Compound, System, Functional, Remark, ⁷¹Ga quadrupole coupling C_Q (eQV_zz/h) [MHz], EFG asymmetry parameter η
amorphous Ga2O3, "Ga atom (bonded to 4 O; 3.34 Å from the defect) (the higher in coupling of 2 such) at an O vacancy (charge 0; the missing O was bonded to 3 Ga; nearest metals Ga at 1.4 Å, Ga at 1.5 Å, Ga at 2.3 Å, Ga at 3.3 Å and Ga at 3.3 Å)", DFT-r2SCAN, such values missed their lab check; a learned potential made the glass, 11.9, 0.35